With transition-state theory on r²SCAN+rVV10, we obtain for the etch step (*Si)2(*SiH)SiF + HF(g) + H2O(g) → (*Si)2SiF2 + *SiH2 + H2O(g) (HF breaking the Si-Si dimer bond, with H2O as the proton's relay; biaxially strained by -2%) on Si(100)-(2×1), with one H on each dimer atom (1.14 nm² cell) (remark: this method missed its lab check on barriers) a log10(k/s⁻¹) for barrier crossing from the adsorbed state at 25 °C of -5.8, a log10(k/s⁻¹) for barrier crossing from the adsorbed state at 250 °C of 1.4 and a log10(k/s⁻¹) for barrier crossing from the adsorbed state at 600 °C of 5.1.